DFT results

Within r2SCAN, AmGdBa2O6 [#225] is found to have an E_hull of 0.0 meV per atom, a crystal binding energy relative to isolated atoms of 5.88 eV atom⁻¹, a density ρ of 7.70 g/cc and a formation energy E_f calculated with spin–orbit coupling (SOC) of -3.198 eV atom⁻¹. C24H38Br2NiO2P2 [P-1] was studied in r2SCAN+rVV10, where its E_hull equals 111 meV per atom, its crystal binding energy relative to isolated atoms equals 4.46 eV atom⁻¹ and its density ρ equals 1.69 g/cc. K2Ni(CO3)2·4H2O [#14] was studied in r2SCAN+U+rVV10, where its E_hull equals 0.0 meV per atom and its density ρ equals 2.43 g/cc. Ga4Rb2O7 [#162] was studied in r2SCAN, where its E_hull equals 30 meV per atom, its crystal binding energy relative to isolated atoms equals 4.54 eV atom⁻¹ and its density ρ equals 5.82 g/cc.